Simulation summary

trigonal GaAl3AsBi3 (P3m1, no. 156) (on the lattice of GaAl3AsSb3) was studied in SCAN+rVV10, where its electronic DOS in a window of about ±0.2 eV centered on the Fermi energy equals 0.054 states/eV per atom.
Within PBEsol, orthorhombic VZr3CN (Imm2, no. 44) (on the lattice of Ti3VCN) is found to have an electronic DOS in a window of about ±0.2 eV centered on the Fermi energy of 0.519 states/eV per atom.